DFT results

PBEsol on HSE06 geometries gives a B substitutional on C in β-silicon carbide (3C polytype, charge +1, spin 1, about C3v symmetry, nucleus: C with 4 Si at 1.88 to 1.89 Å, 6.16 Å from the atom with the most spin, mean of 6 alike) (remark: the ground state is unsure) a carbon-13 contact hyperfine coupling of 1.06 MHz, a dipolar ¹³C hyperfine coupling constant T (A∥ = a_iso + 2T) of 1.11 MHz and a spin density integrated over the atom's Voronoi cell of 0.020 electrons.